Calculated properties

A neutral Si antisite on the Hf site (SiHf) in HfSiO4 in I4_1/amd, No. 141 (36-atom cell, chemical potentials of the pure elements) was studied in r²SCAN+D3(BJ) (remark: doubtful: it includes the strain energy of another functional's geometry), where its E_f equals 7.40 eV.